Simulation summary

| compound | space group | method | D(E) averaged from about 0.4 eV below to about 0.4 eV above E$_F$ [states/eV per atom] | formation energy referenced to the R-3m phases of Zr$_2$GaC and Zr$_2$GaB [meV/atom] |
|---|---|---|---|---|
| Zr$_8$Ga$_4$BC$_3$ | R-3m | DFT (r2SCAN) | 0.404 | -0.552 |